DFT (r2SCAN) run on Ta₂Ru₃In (P4/mmm, #123), neutral indium monovacancy, vs. pure elements, 24 atoms/cell finished: formation energy = 1.2 eV
DFT-PBEsol run on Li₂CuAsS₄ (I-42m, #121), antimony at the sulfur position, 1 out of 20 finished: substitution energy = 2.0 eV